Computed values

SrPdP (P63/mmc) / r²SCAN / Drude plasma frequency in the a direction 5.9 eV / c-axis plasma frequency 0.89 eV
ScPt₅Si (P4/mmm, no. 123) / r²SCAN / Drude plasma frequency 4.5 eV / Fermi-surface rms of the electron group velocity 0.62 ×10⁶ m/s / ħω_ln 14 meV / Allen–Dynes root-mean-square phonon frequency ω2 18 meV / product λ⟨ω²⟩ of electron-phonon coupling strength and mean-square phonon energy 60 meV² / phonon energy at which the cumulative electron-phonon coupling λ(ω) reaches half its total 12 meV